First-principles data

[r2SCAN meta-GGA] low-density amorphous InGaZnO₄ (5.53 g/cm³), Ga atom (neighbours O at 1.83, 1.84, 1.86 and 1.91 Å; nearest metal In at 3.02 Å; 5.27 Å from the defect) at an O vacancy holding one H (charge 0; as H on metal; the missing O was bonded to 1 In and 2 Zn; nearest metals Zn at 1.5 Å, Zn at 2.2 Å, In at 2.3 Å, Ga at 3.0 Å and Zn at 3.4 Å) (remark: a learned potential made the glass; it may ionize in a larger cell; this form is never the stable one in HSE06): integrated s spin density within the atom's PAW sphere = 0.003 electrons, p-orbital spin population in the atom's PAW sphere = 0.003 electrons, atomic d spin population ρd within the PAW radius = 0.001 electrons
[r²SCAN+rVV10] Sb_1 on clean AlN(101̄0): shortest distance to an N atom at the transition state of the lowest-barrier hop = 2.47 Å, hTS of the easiest hop (zero at the clean surface's outermost atom) = 1.89 Å, q_Bader(TS), lowest-barrier hop = -0.14 e, unsigned Hirshfeld spin moment of the adatom in the transition state for the easiest hop = 0.40 μ_B
[LC-ωPBE-D3(BJ)/SMD//B3LYP-D4] aqueous-phase silicon–nitrogen bond hydrolysis assisted by H₃PO₄ in silicon nitride modeled as the SiF₃-NHSi(NH₂)₃ cluster, associative pathway, 3 additional explicit waters, etchant concentration 1 mol/L (remark: this method missed its lab check; ωB97M-V's Si-N barriers are far below those from measured etch rates): ΔG‡ at 25 °C (maximum rise in G from the reactants or any prior minimum) = 26.2 kJ/mol, log10 of the Eyring rate constant per bond (s⁻¹) at 25 °C and 1 M etchant = 8.2
[r2SCAN meta-GGA] polar orthorhombic (Pca2_1) Hf₀.₅Zr₀.₅O₂, La on 3.12% of cation sites, Gd on 3.12% of cation sites, compensating O vacancies on 1.56% of O sites, cell relaxed to zero stress, single Hf₁₅Zr₁₅LaGdO₆₃ SQS, lowest-energy polarization inversion path found with no imposed uniformity, 32 f.u. (remark: not checked against measurements): polarisation switching barrier = 39.8 meV per formula unit
[r²SCAN+rVV10] Sb_1 on clean ZrN(100) (remark: the program warned about an electronic state): shortest distance to an Zr atom at the transition state of the lowest-barrier hop = 2.98 Å, hTS of the easiest hop (zero at the clean surface's outermost atom) = 2.55 Å, q_Bader(TS), lowest-barrier hop = -0.84 e, unsigned Hirshfeld spin moment of the adatom in the transition state for the easiest hop = 0.77 μ_B
[RPBE ΔSCF on r²SCAN+rVV10 geometries] (0001) surface of ruthenium with every fcc hollow occupied by one hydrogen atom, surface Ru atom (bonded to 3 H and 9 Ru, and to Al of the adsorbate; level with the adsorbate-free surface's top heavy atom) beside intact adsorbed AlH3(NMe3), at a coverage of 0.99/nm² (remark: its lab check passed, but had no case like this): Ru 3d5/2 binding energy (referenced to the Fermi level, calibrated to one measured line) = 279.59 eV, Ru 3d5/2 chemical shift referenced to the substrate's own Ru 3d5/2 line = -0.40 eV
[rev-vdW-DF2] Hf(N(CH₃)₂)2Cp adsorbed on the Hf/N-terminated HfN(100) surface (remark: this method missed its lab check): formation energy relative to Hf(s), CH₄(g), NH₃(g) and H₂(g) = 5.18 eV
[r²SCAN molecular dynamics] reconstructed β-Si₃N₄(0001) surface, free of adsorbates, one impact of a neutral 25 eV Br atom, θ = 0°, aim point 0.1 Å from the topmost Si, impact parameter 0.10 Å to an Si 0.6 Å below the top and 1.66 Å to an N at the top, T = 0 K (remark: not checked against measurements; one trajectory, not a mean): relaxed depth of the remaining Br relative to the host's highest atom, positive below = -1.1 Å, number of the slab's bonds left broken between the atoms that remain, after relaxing = 2, number of bonds created between the surviving slab atoms after relaxation = 1
[transition-state theory on ωB97M-V//r²SCAN+rVV10] otherwise bare GaAs(110), reaction CH3* + H* → CH4(g) (recombinative desorption) at two bonded surface atoms (Ga-CH3 and Sb-H), 1.35 nm² simulation cell (remark: r2SCAN+rVV10 missed its lab check on barriers): log10(k/s⁻¹) at 400 °C = 1.8, log10(k/s⁻¹) at 550 °C = 3.8, log10(k/s⁻¹) at 700 °C = 5.2
[LAK on r²SCAN geometries] amorphous In-Ga oxide (In:Ga = 1:5), O atom (bonded to 1 In and 2 Ga; 3.82 Å from the defect) at interstitial H (charge -1; as H on metal; nearest metals Ga at 1.5 Å, Ga at 2.3 Å, Ga at 2.9 Å, Ga at 3.3 Å and In at 3.4 Å) (remark: such values missed their lab check; a learned potential made the glass; usually not the lowest form at this charge): electric quadrupole coupling constant C_Q of the O-17 nucleus = 5.67 MHz
[PBEsol ΔSCF on r²SCAN+rVV10 geometries] pristine MgO (100) facet, surface Mg atom (bonded to 4 O, and to O of the adsorbate; level with the adsorbate-free surface's top heavy atom; one of 3 alike) beside intact adsorbed Mo(CO)6, at a coverage of 0.71/nm² (remark: its lab check passed, but had no case like this; its calibration, in a metal, may not carry over; a bond of the surface opens): Mg 2p3/2 core-level binding energy (CLBE, from the surface's pre-adsorption vacuum level, aligned to one measured peak) = 53.95 eV
[r2SCAN meta-GGA] monoclinic ZrO2 (P21/c), Cl on O's site next to F on O's site, charge 0, on the O site with 3 Zr at 2.05 to 2.16 Å (remark: such values missed their lab check, which had only other elements): Zr 3d XPS binding energy shift from the pristine host (initial-state approximation, one atom 2.0 Å away from the defect center) = -0.91 eV, Zr 3d XPS binding energy shift from the pristine host (initial-state approximation, one atom 2.6 Å away from the defect center) = 0.28 eV, ΔEB(Zr 3d) relative to the perfect crystal (initial state, mean of 2 atoms 3.0 Å from the defect centre) = 0.27 eV, Zr 3d XPS binding energy shift from the pristine host (initial-state approximation, one atom 3.7 Å away from the defect center) = 0.15 eV, Zr 3d XPS binding energy shift from the pristine host (initial-state approximation, one atom 4.2 Å away from the defect center) = -0.64 eV, Zr 3d XPS binding energy shift from the pristine host (initial-state approximation, one atom 5.0 Å away from the defect center) = -0.61 eV
[PBEsol on HSE06 geometries] zinc-blende indium phosphide (F4̄3m), Ge dopant on a P site (Ge_P), charge 0, spin 1/2, about C1 symmetry, nucleus: Ge with 4 In at 2.57 to 2.70 Å, part of the defect and with the most spin (remark: sensitive to the k-mesh; the isotropic part lacks core polarization): isotropic ⁷³Ge hyperfine constant = 0.97 MHz, ⁷³Ge dipolar hyperfine constant T (A∥ = a_iso + 2T) = -10.2 MHz
[DD-PBE0 on HSE06 geometries] sapphire (alumina), Cl-Ga pair (Cl_O–Ga_Al), charge 0, spin 1/2, about C1 symmetry, nucleus: O with 3 Al at 1.81 to 1.91 Å, 2.47 Å from the atom with the most spin (remark: this charge is never the stable one; the sign means little, as η is near 1): ¹⁷O NQCC = 2.76 MHz
[HSE06 hybrid DFT] monoclinic HfO2 (P21/c), Mg on Hf's site next to Ti on Hf's site, net spin 0 μB at charge -2 and 1 μB at charge -3 (remark: the pair isn't bound at some charges): (-3/-2) charge transition level above the VBM = 4.37 eV, (-3/-2) charge transition level below the CBM = 1.35 eV
[HSE06 hybrid DFT] V_O near the a-ZrO₂/a-Al₂O₃ interface, d = 2.0 Å from interface 1 into a-ZrO₂, local coordination 3 × Zr (remark: one site in one model; a metastable level; the glass itself may hold the carrier; the defect moves or rebonds away from this site; a nearby site is lower; a lower state of another sort isn't counted; not converged with the cell's size; a lower structure may be missing; this method missed its lab check): Fermi level above the amorphous ZrO₂ VBM at which charge states +2 and +1 have equal formation energy = 4.38 eV, CTL (+2/+1) depth below the a-ZrO₂ CBM = 0.68 eV, Fermi level above the amorphous Al₂O₃ VBM at which charge states +2 and +1 have equal formation energy = 4.42 eV, CTL (+2/+1) depth below the a-Al₂O₃ CBM = 1.01 eV